Simulation summary

crystal & symmetry & system & theory & remark & result \\
\hline
Li$_{2}$Lu$_{2}$Y$_{4}$N$_{7}$ & I4/mmm & - & r²SCAN & - & volume 13.2 Å³/atom \\
Mg$_{3}$WN$_{4}$ & Pmn2$_{1}$ & (2 3 0) surface & r²SCAN & - & surface energy 1.33 J/m2 \\
Sn$_{3}$AsTe$_{2}$ & P$\bar{3}$m1 & (01$\bar{1}$2) surface & r2SCAN+rVV10 & - & surface energy 0.40 J/m2 \\
Ag$_{3}$TaSe$_{4}$ & P$\bar{4}$3m & temperature: 900, carriers: electrons, doping: 19 & phonons at Γ and the response to a field (r2SCAN+rVV10) & - & static permittivity, as AMSET was given it 5.5; polar phonon's effective energy 23 meV \\
BaSb$_{2}$ & P2$_{1}$/m & - & r2SCAN+rVV10 & - & energy of formation -0.90 eV/atom \\
MnNi$_{7}$ & Fm$\bar{3}$m & - & r²SCAN & - & density 8.92 g/cm³; energy above competing phases 17 meV/atom; cohesive energy 4.56 eV/atom; states at Fermi level 0.92 per eV per atom \\
V$_{2}$WO$_{6}$ & P$\bar{3}$1m & - & r2SCAN+U & - & energy of formation -2.37 eV/atom \\
Ga$_{2}$GeS & I$\bar{4}$2d & temperature: 900, bands: hse06, carriers: holes, doping: 19 & phonons at Γ and the response to a field (r2SCAN) & - & static permittivity, as AMSET was given it 15.3; polar phonon's effective energy 36 meV \\
HfTi$_{5}$N$_{4}$ & C2/m & - & r²SCAN & - & energy of formation -1.60 eV/atom \\
Ti2W3Mo5Re4 & P4/mmm & (217) surface & GGA-PBEsol & - & work function 4.24 eV \\
Bi$_{3}$Rh$_{3}$O$_{11}$ & Pn$\bar{3}$ & - & r²SCAN & - & volume 11.9 Å³/atom \\
Ba$_{3}$Ir$_{2}$O$_{9}$ & P6$_{3}$/mmc & (10$\bar{1}$0) surface & r²SCAN & - & surface energy 0.64 J/m2 \\
RhSn & P-62m & spin-orbit: if heavy & Ziman's formula (on r2SCAN's electron-phonon coupling, with PBEsol's spin-orbit correction) & - & rise of the phonon-limited resistivity with temperature at 300 K in r2SCAN, with any correction for spin-orbit coupling 0.353 % per K \\
VCr$_{3}$B$_{8}$ & Pm & (1 0 $\bar{2}$) surface, no spin & GGA-PBEsol & - & surface energy 3.38 J/m2 \\
LuMgZn$_{2}$ & Fm$\bar{3}$m & - & r²SCAN & - & phonon-limited resistivity at 300 K 8.7 μΩ cm \\
calcium hafnate (CaHfO$_{3}$) & R3c & - & r²SCAN & - & volume 13.0 Å³/atom \\
AlHfTe$_{3}$ & R$\bar{3}$ & - & r²SCAN & - & energy of formation -0.69 eV/atom \\
spinel MgRh2O4 & Fd-3m & temperature: 300 & Boltzmann equation in r2SCAN & - & mean lattice thermal conductivity at 300 K by the Boltzmann equation in r2SCAN 55.40 W/(m K); lattice thermal conductivity in its worst direction at 300 K by the Boltzmann equation in r2SCAN 55.40 W/(m K); ratio of the best direction's lattice thermal conductivity to the worst's at 300 K by the Boltzmann equation in r2SCAN 1.00; mean width of the phonons, as a share of their frequency, at 300 K by the Boltzmann equation in r2SCAN 0.46 %; share of the lattice thermal conductivity that is tunnelling between modes at 300 K by the Boltzmann equation in r2SCAN 0.69 % \\
ThVO4Cl & C2/m & - & r2SCAN+rVV10 & - & net moment 0.00 μB/atom \\
SbPo$_{2}$Te$_{2}$ & R$\bar{3}$m & (01$\bar{1}$2) surface & r2SCAN+rVV10 & - & work function 4.39 eV \\
BaLaSn$_{2}$SiP$_{3}$S$_{12}$ & P1 & - & SCAN & - & energy of formation -0.96 eV/atom \\
Cu$_{3}$CdSi$_{4}$O$_{12}$ & Im$\bar{3}$ & - & r2SCAN+U & - & calculated least direct gap 2.23 eV \\
Cu$_{2}$TiTe$_{3}$ & Imm2 & temperature: 600, bands: hse06, carriers: holes, doping: 19 & strained cells' levels (r2SCAN, without spin-orbit coupling) & - & holes' deformation potential 2.5 eV \\
CaDy14SnS24 & R3 & - & r²SCAN & 4f moments left out & net moment 0.00 μB/atom \\